Calculated properties

With r²SCAN+rVV10 with independent particles and HSE06's gap, at 589 nm, we obtain for rhombohedral CsGeCl$_{3}$ (R3m) (gap: HSE06, wavelength: 589, thickness: 500) a refractive index at 589 nm, if that lies below the direct gap of 2.17 and a birefringence at 589 nm, if that lies below the direct gap of 0.057. Calculations on KAuF4 (I4/mcm) with r2SCAN yield a density of 5.07 g/cm³, an energy above competing phases of -109 meV/atom and a cohesive energy of 3.26 eV/atom. In the lab, KAuF4 (I4/mcm) shows a density of 5.07 g/cm³ (KBrF4 type, powder, X-ray density). With RPBE energies in a Boltzmann average over cells with 0 to 3 CO, we obtain for the Ag$_{3}$Pd layer on the (111) face of palladium held at 150 °C a CO coverage of 0.25 ML. Calculations on Y(TeO$_{3}$)F (P2$_{1}$/m) with r²SCAN+rVV10 yield a density of 4.51 g/cm³, an energy above competing phases of 57 meV/atom and a cohesive energy of 5.41 eV/atom. Calculations on the hydrogen interstitial in trigonal LaF$_{3}$ with the study of a defect in HSE06 (on r²SCAN+rVV10's structures) yield an interstitial hydrogen's donor level below the conduction-band bottom, by HSE06 of 3.66 eV, a defect's acceptor level by HSE06, above the valence-band top of 6.14 eV and a defect's deepest level by HSE06, from the nearer band edge of 3.66 eV. Calculations on SrSnO3 (Imma) with r²SCAN+rVV10 yield a hole mass in the heaviest direction of 3.25 mₑ, a holes' distance to the next band at their edge of 0.53 eV, an electrons' least distance to the next band, among the states near their edge of 3.67 eV and a holes' least distance to the next band, among the states near their edge of 0.15 eV. Calculations on SnSe, doped with 10^20.1 cm⁻³ K, grown at 400 °C with anion share 1 and 10^−2.5 bar of hydrogen, annealed at 275 °C with VASP (PBEsol with hybrid band edges) (remark: in holes, at the solubility limit) yield a log10 of the doping limit per cm³ of 18.98. Calculations on BiCdSbO$_{6}$ (P312) with r2SCAN yield a formation energy of -1.25 eV/atom. With r2SCAN, we obtain for the iron nickel silicide FeNiSi (Pnma) a magnetic moment of 0.00 μB/atom. Calculations on the lanthanum copper zinc arsenide LaCuZnAs$_{2}$ (P3m1) with r2SCAN yield a calculated least direct gap of 0.73 eV. With r²SCAN+rVV10, we obtain for phenacite-type LiZnAsO$_{4}$ a calculated band gap of 3.82 eV. With r2SCAN, we obtain for WC-type MoP a density of 7.31 g/cm³, a cohesive energy of 5.21 eV/atom and a states at Fermi level of 0.368 per eV per atom. When it is measured, the density is 7.34 g/cm³ (hexagonal, 298 K). Calculations on the palladium selenide PdSe (R$\bar{3}$m) with r²SCAN+rVV10 yield a magnetic moment of 0.00 μB/atom. Calculations on a (10$\bar{1}$)-oriented Ba$_{2}$ZnPN surface (P2$_{1}$/m) with HSE06, with the vacuum from r²SCAN yield an ionisation energy by HSE06 of 2.28 eV and an electron affinity by HSE06 of 0.85 eV. Calculations on K3W2Co4As6 (Immm) with r2SCAN yield a calculated band gap of 0.00 eV. With r2SCAN, we obtain for pyrite-type CoPS a formation energy of -0.59 eV/atom.